According to MACE-MPA-0 (machine-learned potential), Cr7Si (I4/mmm) has a volume per atom of 11.6 Å³/atom.
According to PET-MAD-S 1.6 (machine-learned potential), InMoN₂ (Pmm2) (remark: doubtful: it relaxed to a cell whose proportions differ from the given one's by over 8%; without LO-TO splitting) has a highest-frequency Γ mode without LO–TO splitting of 644 cm⁻¹.
At the DFT-LDA level, MoCu (Pmma) shows an electronic DOS in a window of about ±0.2 eV centered on the Fermi energy of 0.712 states/eV per atom and a Fermi-surface average of v_F of 3.885 10⁵ m/s.
According to DFT (PBEsol), HoKSe₂ (R3̄m) has a volume per atom of 28.0 Å³/atom.